When P substituting for O (next to 4 Gd) in Gd2Zr2O7 (space group Fd-3m) (1 in 28) is calculated with HSE, the calculated widest gap near the Fermi level is 2.227 eV, the calculated gap between filled and empty levels is 1.735 eV, the net spin moment of the cell is 57 μB and the largest spin moment on one atom is 6.932 μB.

When Mn at the Ta position in L12 TaRh$_{3}$ (site fraction 1/8) is calculated with HSE, the substitution energy is 1.92 eV.

When Al substituting for Zn (12-fold site) in Zr3Zn3N (space group Fd-3m) (1 in 12) is calculated with HSE, the density of states within about 0.4 eV of the Fermi level is 0.502 states/eV per atom.

When hexagonal Ti$_{4}$SiC$_{2}$Sb(11-20) surface (space group P-6m2) (6.2 Å thick) is calculated with vdW-DF, the work function is 3.25 eV.

When trigonal HfNi$_{3}$Zn$_{2}$ (space group P-3m1) is calculated with PET-OMat-S (machine-learned potential) (remark: without LO-TO splitting), the top optical phonon is 233 cm⁻¹.

We ran evGW0@PBEsol on CuAgB2C8N8 (space group F-43m) and found that its onset of strong absorption (10 per μm) is 5.905 eV, its reflectance at 589 nm is 5.584 %, its refractive index at 589 nm is 1.619, its extinction coefficient at 589 nm is 0.000, its refractive index at 193 nm is 2.069 and its extinction coefficient at 193 nm is 0.472.

When tetragonal NaAgIn$_{2}$Te$_{4}$(100) surface (space group I-42m) (6.4 Å thick) is calculated with HSE, the ionization potential is 5.46 eV.

When Mn at the Ru position in rutile RuO$_{2}$ (site fraction 1/8) is calculated with r²SCAN, the spin polarisation near the Fermi level is 10.09 % and the largest spin moment on one atom is 2.680 μB.

We ran GGA-PBEsol on LiAgPb2Te2F2 (space group P-4m2) and found that its volume is 21.6 Å³ per atom.

We ran HISS on orthorhombic Ti$_{2}$V$_{10}$CrMo$_{3}$ (space group Pmmm) and found that its volume is 13.7 Å³ per atom.

When MnWPtNi (space group Pmmm) is calculated with WC, the net moment is 0.25 μB per atom.

When Au at the Cd position in wurtz-stannite Cu$_{2}$CdSiSe$_{4}$ (site fraction 1/4) is calculated with r²SCAN, the lattice constant a is 7.982 Å, the lattice constant b is 6.782 Å, the lattice constant c is 6.573 Å, the mean distance from the doped site to its 4 nearest neighbours is 2.607 Å and the change in volume per atom is -0.764 %.

We ran HSE on a neutral In antisite on the Pd site in tetragonal PdIn$_{2}$ (space group I4/mcm) (24-site supercell, μ_Pd at the Pd-rich limit) (remark: doubtful: it includes the strain energy of another functional's geometry) and found that its defect formation energy is 2.95 eV.

We ran r²SCAN on tetragonal CdCoOS (space group P4/nmm) (remark: doubtful) and found that its volume is 16.0 Å³ per atom.

We ran r²SCAN on orthorhombic MgTe$_{2}$(010) surface (space group Pnnm) (14.1 Å thick) and found that its ionization potential is 4.99 eV.

We ran GGA-PBEsol on N at the C position (site 1 of 2) in hexagonal W$_{4}$C$_{3}$Si (space group P6$_{3}$/mmc) (doped with 16.7% nitrogen) and found that its density of states within about 0.4 eV of the Fermi level is 0.584 states/eV per atom.

We ran vdW-DF2 on monoclinic Cd$_{6}$MgMnS$_{4}$Se$_{4}$ (space group P2/m) and found that its energy of formation is -0.63 eV per atom.

When Pd at the Ni position (site 3 of 3) in monoclinic LaY$_{2}$Ni$_{9}$ (space group C2/m) (site fraction 1/27) is calculated with GGA-PBEsol, the density of states within about 0.4 eV of the Fermi level is 0.987 states/eV per atom.

We ran HSE on Nb6RuAu (space group Pm-3) and found that its density of states within about 0.4 eV of the Fermi level is 0.597 states/eV per atom.

We ran DFT-LDA on Ag at the Hg position in tetragonal HgSe (space group P4$_{2}$/mnm) (site fraction 1/16) (remark: doubtful) and found that its net spin moment of the cell is 0.001 μB and its largest spin moment on one atom is 0.000 μB.

We ran r²SCAN on B at the Al position (site 3 of 4) in trigonal ordered Ga$_{0.5}$Al$_{0.5}$P (space group P3m1) (site fraction 1/16) and found that its substitution energy is 2.10 eV.

We ran r²SCAN+D3(BJ) on rhombohedral CdAt$_{2}$ (space group R-3m) and found that its mean electron mass is 0.14 electron masses.

We ran TASK on rhombohedral ScIn$_{2}$CrO$_{6}$ (space group R3) and found that its largest spin moment on one atom is 3.056 μB.

We ran rev-vdW-DF2 on monoclinic In$_{4}$GaAlSb$_{6}$ (space group C2) and found that its density of states within about 0.4 eV of the Fermi level is 0.409 states/eV per atom.